| crystal | space group | system | method | result | observed |
|---|---|---|---|---|---|
| MoRu3 | P-6m2 | uniaxial [11-20] strain of +3%, laterally clamped | PBE | D(E) averaged from about 0.2 eV below to about 0.2 eV above EF 1.005 states/eV per atom; Fermi-surface average of vF 4.484 10⁵ m/s; tension-positive uniaxial stress 12.42 GPa | - |
| corundum-type V2O3 | R-3c | -1% strain applied along the [1-100] axis | PBE | lattice parameter c 14.21 angstrom; calculated density 5.070 g/cc; average distance from each atom to its closest neighbor 1.968 angstrom; shortest bond length from O to its first coordination sphere 1.967 angstrom; d_max from O to its first coordination shell 2.049 angstrom; average transverse strain 0.321 % | unstrained V2O3 (R-3c): density = 4.84 g/cm³; unstrained V2O3 (corundum, R-3c): a = 4.952, c = 14.005 Å (298 K) |
| Nb3TaCN3 | Pmm2 | - | r2SCAN | calculated density 9.812 g/cc; average distance from each atom to its closest neighbor 2.192 angstrom; lattice parameter along the a axis 3.121 angstrom; unit-cell parameter b 4.417 angstrom; lattice parameter c 6.307 angstrom; average nearest-neighbor distance at the 6-coordinate Ta site 2.204 angstrom | - |
| MgZnPI | P3m1 | - | PBEsol | electron band mass 0.19 m₀ | - |